Calculated properties

TaWCN (space group Cm), +1.5% uniaxial strain along [010] by SevenNet-0 (machine-learned potential) -> volume 11.1 Å³ per atom
AlAs<sub>3</sub>Ga<sub>2</sub> (space group P3m1, no. 156) by MACE-MPA-0+D3(BJ) (machine-learned potential) -> volume 22.8 Å³ per atom
W4MoN5 (space group P-6m2), +1% uniaxial strain along [0001] by r2SCAN -> mean transverse strain -0.269 %
SSe<sub>3</sub>TaW (space group P3m1, no. 156) by PBE+D3(BJ) -> lattice constant a 3.319 Å, lattice constant c 12.54 Å, density 8.795 g/cm³, mean distance to the nearest neighbour 2.524 Å, shortest distance from W to its first shell of neighbours 2.434 Å, longest distance from W to its first shell of neighbours 2.552 Å
CuPbTe<sub>2</sub> (space group P4/mmm, no. 123) by LDA -> volume 26.7 Å³ per atom
Hf<sub>3</sub>S<sub>2</sub>Se<sub>8</sub>Ta<sub>2</sub> (space group Cm, no. 8) by PBE+D3(BJ) -> lattice constant a 22.05 Å, lattice constant b 3.569 Å, lattice constant c 8.719 Å, density 7.902 g/cm³, mean distance to the nearest neighbour 2.579 Å, β of the conventional cell 102.6 °
HfZr3S8 (space group I-42m) by HSE06@PBE -> calculated band gap 1.95 eV
rhodochrosite (manganese carbonate) (space group R-3c, no. 167), (10-10) in-plane biaxial strain of +2%, no out-of-plane cell relaxation by r2SCAN -> largest spin moment on one atom 4.582 μB, mean in-plane stress, positive in tension 4.429 GPa; vs experiment: unstrained MnCO3 (calcite, R-3c): ordered moment 5 μB (for Mn)
MoNb<sub>3</sub>O<sub>8</sub> (space group Cmmm, no. 65), -3% (100) biaxial strain by SCAN -> magnetic moment 0.21 μB per atom
NaInO<sub>2</sub> (sodium indate) (space group P4mm, no. 99) by PBEsol+D3 (remark: doubtful) -> density of states within about 0.2 eV of the Fermi level 0.137 states/eV per atom
Al5P3As2 (space group I-4m2) by PBEsol+D3(BJ) -> volume 21.2 Å³ per atom
InSbSTe2 (space group R3m) by PET-OMat-S+D3(BJ) (machine-learned potential) (remark: without LO-TO splitting) -> highest zone-center phonon 214 cm⁻¹
C<sub>3</sub>GeSi<sub>2</sub> (space group P6<sub>3</sub>mc, no. 186) by HSE06@PBE -> calculated band gap 2.64 eV
AgAuBi<sub>2</sub>K<sub>4</sub> (space group C2/m, no. 12), +1% (100) biaxial strain by r2SCAN -> volume 35.8 Å³ per atom
ordered Ge<sub>0.5</sub>Si<sub>0.5</sub>O<sub>2</sub> (space group Cmmm, no. 65), +1% (001) biaxial strain by PBEsol -> volume 8.8 Å³ per atom
cubic boron phosphide, +2.4% (110) biaxial strain by PBEsol -> density 2.880 g/cm³, mean distance to the nearest neighbour 1.972 Å, shortest distance from B to its first shell of neighbours 1.972 Å, longest distance from B to its first shell of neighbours 1.999 Å, strain normal to the (110) plane -0.544 %; vs experiment: unstrained BP (cubic, F-43m): density 2.97 g/cm³ (theoretical density)